{"formula": "hexagonal Pd2Si (dipalladium silicide)", "sg": "P-62m", "case": "jump of one matrix palladium atom into an adjacent vacant palladium site, 2.82 Å jump with fractional vector -0.34, 0, 0.5, from the 3f Pd site to the 3g Pd site", "xc": "PBEsol", "remark": "not checked against measurements; the crystal distorts easily, so it may depend on the cell", "migration barrier [eV]": 0.86, "backward hop barrier [eV]": 0.87}
{"formula": "gas-phase reaction Y(EtCp)3 + NH3 → Y(EtCp)2(NH2) + EtCpH", "xc": "r2SCAN-D4//PBE0-D3(BJ)", "remark": "not checked against measurements; the saddle lies below the separated products; the barrier from the reactants' complex may be much higher", "enthalpy of activation, ΔH‡, at T = 298 K for a single step, with separated reactants as the zero of enthalpy [kJ mol⁻¹]": 38.2}
{"formula": "amorphous In-Ga-Zn oxide (In:Ga:Zn = 4:2:3)", "case": "O atom (bonded to 1 In, 2 Ga and 1 Zn; 3.58 Å from the defect) at interstitial H (charge +1; as a hydroxyl; nearest metals Zn at 2.3 Å, Zn at 2.4 Å, Zn at 2.8 Å, In at 2.9 Å and Zn at 2.9 Å)", "xc": "r²SCAN", "remark": "not checked against measurements; a learned potential made the glass; without the cell's charged background, about 0.2 eV higher per unit of positive charge; with the core hole its sign may differ", "initial-state O 1s binding energy relative to the average for oxygen in the defect-free film [eV]": 0.11, "initial-state chemical shift of the O 1s XPS binding energy from the same atom's defect-free value [eV]": 0.04}
{"formula": "wurtzite AlN with Mg on 16.7% of the cation sites and Ta on 8.33% of the cation sites", "case": "(0001) film at 0% biaxial strain, one quasi-random Al36Mg8Ta4N48 cell", "xc": "r2SCAN+rVV10", "density [g/cm³]": 4.029, "effective polar phonon frequency perpendicular to the c axis [cm^-1]": 633, "effective polar phonon frequency for E ∥ c [cm^-1]": 569}
{"formula": "wurtzite Al0.83Sc0.17N with La on 12.5% of the cation sites", "case": "stress-free, one quasi-random Al34Sc8La6N48 cell", "xc": "HSE06", "remark": "not checked against measurements", "unit-cell edge length a [Å]": 3.298, "c-axis length [Å]": 5.128}
{"formula": "hexagonal Ru (elemental ruthenium)", "sg": "P63/mmc", "case": "substitutional Ti", "xc": "RPBE + defect scattering theory", "direction-averaged residual resistivity per atomic percent in the dilute limit [μΩ cm per at.%]": 3.81}
{"formula": "amorphous Si3N4 with 4.3 NH2 and 4.3 NH per nm²", "case": "(ethylcyclopentadienyl)(pyrrolyl)ruthenium adsorbed on a full inhibitor layer of acetic acid (bound by AcOH + NH2* → C2H3O2* + NH3; 4.3 per nm²), less one molecule per cell,, 1.16 nm² cell", "xc": "transition-state theory on rev-vdW-DF2//r2SCAN+rVV10", "remark": "not checked against measurements; one patch of a glass that a learned potential made; the slab has a lower form; with estimated vibrations", "Arrhenius parameter Ea of molecular desorption at 250 °C [eV]": 0.79, "150 °C rate constant for desorption as the intact molecule, as log10(k/s⁻¹)": 8.5, "250 °C rate constant for desorption as the intact molecule, as log10(k/s⁻¹)": 10.3, "350 °C rate constant for desorption as the intact molecule, as log10(k/s⁻¹)": 11.5}
{"formula": "gas-phase dissociative ionization e⁻ + Ru(dmae)2 → Ru(dmae)⁺ + dmae + 2 e⁻", "case": "dmae: 2-dimethylaminoethoxo", "xc": "PBE0-D3(BJ)//ωB97X-D3(BJ)", "remark": "not checked against measurements; a ground state's spin is unsure", "0 K thermochemical threshold energy [eV]": 10.55}
{"formula": "polar tetragonal (P4mm) PbTiO3(001) slab between the (001) faces of two short-circuited platinum electrodes", "case": "17 cation planes thick, ending in TiO2, fcc Pt strained to fit the film, abrupt single-domain model, with Zr in place of all the outermost cations at its top interface", "xc": "TASK on r2SCAN+rVV10 geometries", "remark": "not checked against measurements; a band edge is near the Fermi level in r2SCAN+rVV10, so carriers may spill into the film; such voltages were far off in lab checks, mostly with the wrong sign", "built-in bias from the top-minus-bottom electron barrier difference at zero electric displacement [V]": 0.34}
{"formula": "BF3 on the bare nickel (111) surface", "case": "coverage 1.20 per nm², intact", "xc": "vdW-DF2", "remark": "the same calculation in r2SCAN+rVV10 missed its lab check", "electronic adsorption energy ΔE_ads, exothermic negative [eV]": -0.20}
{"formula": "FE Hf0.5Zr0.5O2(001) (Pca2_1) between Si-terminated CoSi2(001) plates with no voltage across them", "case": "12 cation planes thick, ordered alloy, fluorite-type CoSi2 strained to fit the film, abrupt single-domain model, polarization counted from cubic fluorite", "xc": "TASK on r2SCAN+rVV10 geometries", "remark": "the same calculation in HSE06 missed its lab check; the electrode is strained by up to 5.1%", "electron injection barrier at the electrode from which the polarization points away [eV]": 1.88, "electron barrier Φe at the interface with positive bound polarization charge [eV]": 1.89, "p-type Schottky barrier with polarisation pointing away from the interface [eV]": 3.44, "hole barrier height for polarization directed toward the interface [eV]": 3.43}
{"formula": "the fcc Rh(111) / 3.6 F atoms per nm² / fcc Rh(111) junction", "case": "listed from the bottom up, close-packed rows parallel, the two leads aligned", "xc": "r2SCAN + Landauer transport", "remark": "this method missed its lab check on sharp joins of pure metals; an idealized interface; it has moments that may be an artifact", "spin-resolved specific resistance (spin up) [fΩ m²]": 0.332, "spin-down resistance-area product [fΩ m²]": 0.345}
{"formula": "H/Ge(100)-(2×1) (1 ML, one H per dimer atom)", "case": "surface Ge atom (bonded to H and 3 Ge; level with the surface's top heavy atom; one of 8 alike)", "xc": "PBEsol ΔSCF on r2SCAN+rVV10 geometries", "remark": "a 3p hole stands in for the 3d one", "Ge 3d5/2 core-electron binding energy (CEBE) relative to vacuum after calibration to a single measured line [eV]": 33.83, "ΔEB(Ge 3d5/2) relative to the substrate line [eV]": 0.12}
{"formula": "SiCl on Co/Si-terminated CoSi(100) with 16.2 preadsorbed Si atoms per nm²", "case": "1.17 nm² cell", "xc": "rev-vdW-DF2", "remark": "the surface itself rearranges; the layer rearranges into a lower form than its reference; an adsorbed state may be short-lived; the layer is metastable", "minimum Si(ads)-Si(surf) bond distance [Å]": 2.36, "adsorbate Si–Cl bond length [Å]": 2.09}
{"formula": "perovskite polymorph of SrHfO3", "case": "(111) film at +2% biaxial strain, space group P21/c, pseudocubic axes a ≤ b ≤ c, single domain at 0 K and fixed strain", "xc": "r2SCAN+rVV10 with its own Born charges and ε∞", "remark": "not checked against measurements", "zero-frequency relative permittivity along a": 29.6, "static dielectric tensor component εbb": 29.6, "zero-frequency relative permittivity for E ∥ c": 31.5}
{"formula": "EtOH adsorbed on bare InP(110)", "case": "coverage 0.68 per nm², intact", "xc": "r2SCAN+rVV10", "shortest O-In bond length between adsorbate and surface [Å]": 2.31, "largest C-O bond length change, adsorbed minus free molecule [Å]": 0.024, "largest O-H bond length change, adsorbed minus free molecule [Å]": 0.020}
{"formula": "rutile TiO2 with 2 Al for Ti and 1 O vacancy in 8 formula units", "case": "lowest arrangement found, (101) film clamped to the lattice of IrO2, space group P1, the ideal rutile cell's axes, single domain at 0 K and fixed strain", "xc": "PBEsol", "remark": "the same calculation in r2SCAN+rVV10 missed its lab check; undoped rutile TiO2 comes out much too soft", "out-of-plane differential permittivity averaged over fields from −1 to +1 MV/cm": 67.2, "out-of-plane polarization change ΔP⊥ under a field of 1 MV/cm applied in the stiffer sense [μC/cm²]": 5.62, "capacitive energy density at 1 MV/cm (E ⊥ film plane, stiffer bias direction) [J/cm³]": 2.73}
{"formula": "decomposition of chemisorbed or physisorbed HCHO to surface-bound CH2 and O on Al/Ni-terminated NiAl(110)", "xc": "rev-vdW-DF2", "remark": "this method missed its lab check", "reaction barrier measured from the adsorbed reactant [eV]": 0.68, "transition-state energy relative to the gas-phase reactant [eV]": -0.53}
{"formula": "non-crystalline In–Ga–Zn oxide with [In]:[Ga]:[Zn] = 1:3:6", "case": "O atom (bonded to 2 Ga and 1 Zn; 2.98 Å from the defect) at an O vacancy (charge 0; the missing O was bonded to 1 Ga and 3 Zn; nearest metals Zn at 1.5 Å, Ga at 1.5 Å, Zn at 2.0 Å, Zn at 2.3 Å and Zn at 3.4 Å)", "xc": "HSE06 on r2SCAN geometries", "remark": "such values missed their lab check; a learned potential made the glass", "C_Q(¹⁷O) [MHz]": 5.14}
{"formula": "amorphous TiO2 film surface with an areal OH density of 4.1/nm²", "case": "reaction C6H6N* + H2 → aniline + H* at a full inhibitor layer of aniline (bound by aniline + OH* → C6H6N* + H2O; 2.7 per nm²), 1.46 nm² cell, gas at 10 Pa", "xc": "transition-state theory on optB88-vdW//r2SCAN+rVV10", "remark": "r2SCAN+rVV10 missed its lab check on layers' densities and losses; one patch of a glass that a learned potential made", "Arrhenius activation energy of the surface reaction starting from the adsorbed state at 250 °C [eV]": 1.18, "lg(k/s⁻¹) for the reaction starting from the adsorbed state, 250 °C": -0.9, "log10 of the reverse rate constant in s⁻¹ at 250 °C": 7.4, "Arrhenius activation energy for desorption of the gaseous product at 250 °C [eV]": 1.19, "common logarithm of k_des in s⁻¹ for the volatile product at 250 °C": 6.5, "log10 of the reactive sticking probability at 250 °C": -14.1}
{"formula": "3C-carborundum", "case": "Si vacancy, charge +2", "xc": "PBEsol", "remark": "rough, as its electronic state depends on the k-points; a lower structure may have been missed; this charge state may not be the stable one", "vacancy–C distance (4 nearest C atoms) [Å]": 2.11}
{"formula": "Al0.67Sc0.33N (wurtzite), Ga content 8.33% of cation sites", "case": "(0001) film at -3% biaxial strain, one quasi-random Al28Sc16Ga4N48 cell, lowest unconstrained path found for polarization reversal in 48 formula units", "xc": "HSE06 on r2SCAN+rVV10 geometries", "theoretical electronic band gap (at the transition state) [eV]": 4.3}
{"formula": "amorphous InGaZnO4 of low density (4.75 g/cm³)", "case": "In atom (bonded to 5 O; 3.66 Å from the defect) at interstitial H (charge +1; as a hydroxyl; nearest metals Ga at 2.6 Å, In at 2.8 Å, Ga at 2.9 Å, Zn at 3.0 Å and Zn at 3.4 Å)", "xc": "r²SCAN", "remark": "not checked against measurements; a learned potential made the glass; without the cell's charged background, about 0.2 eV higher per unit of positive charge; with the core hole its sign may differ", "initial-state In 1s binding energy relative to the average for indium in the defect-free film [eV]": 0.03, "initial-state chemical shift of the In 1s XPS binding energy from the same atom's defect-free value [eV]": 0.12}
{"formula": "5-layer stack of BN in Ab Bc Ab Bc Cb stacking", "case": "sites lettered from the bottom, anions in capitals", "xc": "HSE06 on r2SCAN+rVV10 geometries", "remark": "not checked against measurements", "vacuum-aligned VBM at K (upper-side vacuum) [eV]": -6.509, "proportion of the valence-band-edge state localised in layer 1 from the bottom [%]": 97, "proportion of the valence-band-edge state localised in layer 2 from the bottom [%]": 0.00, "proportion of the valence-band-edge state localised in layer 3 from the bottom [%]": 3, "proportion of the valence-band-edge state localised in layer 4 from the bottom [%]": 0.00, "proportion of the valence-band-edge state localised in layer 5 from the bottom [%]": 0.00}